{"formula": "CsTh2N3", "sg": "P-3m1", "xc": "r2SCAN+rVV10", "heat of formation [eV per atom]": -1.47}
{"formula": "YTi6Rh3", "sg": "P4/nmm", "xc": "r²SCAN", "heat of formation [eV per atom]": -0.58}
{"formula": "Ag9GaS6", "sg": "P213", "xc": "r2SCAN+rVV10", "heat of formation [eV per atom]": -0.24, "measured": "Ag9GaS6 (phase not stated): formation enthalpy -393.9 kJ/mol (298 K, EMF)"}
{"formula": "CaPo", "sg": "F-43m, No. 216", "xc": "r2SCAN+rVV10", "heat of formation [eV per atom]": -1.31}
{"formula": "ThCr2Si2-type LaCo2Si2", "sg": "I4/mmm", "xc": "r²SCAN", "heat of formation [eV per atom]": -0.65}
{"formula": "Sr-Ca-Ni compound SrCaNi4", "sg": "R-3m, No. 166", "xc": "r²SCAN", "heat of formation [eV per atom]": -0.01}
{"formula": "Li-Y-Pd compound LiYPd2", "sg": "Fm-3m, No. 225", "xc": "r²SCAN", "heat of formation [eV per atom]": -0.66}
{"formula": "lithium gold germanide (Li2AuGe)", "sg": "F-43m, No. 216", "xc": "GGA-PBE", "heat of formation [eV per atom]": -0.49}